ordered W0.5Mo0.5Se2 (space group P-6m2), +2% equibiaxial strain in (0001), other strain components zero; GLLB-SC; electron effective mass: 0.65 m_e
AlGa2BP4 (space group P3m1); LDA; electron effective mass: 0.24 m_e
yttrium indium gallium nitride (Y3InGa2N6) (space group P3m1); r2SCAN; electron effective mass: 0.21 m_e
ordered InGa0.5Al0.5O3 (space group P-6m2); PBEsol+D3; electron effective mass: 0.23 m_e
ordered Al0.5In0.5GaO3 (space group P-3m1); PBEsol; electron effective mass: 0.24 m_e
ordered PbI0.25Br1.75 (space group Cm); PBEsol (remark: doubtful); electron effective mass: 0.40 m_e
B3BiAsSb (space group P3m1); GLLB-SC; electron effective mass: 0.17 m_e
BiLiSeTe (space group Pmn21), uniaxially strained by +2% along [001]; PBEsol; electron effective mass: 0.29 m_e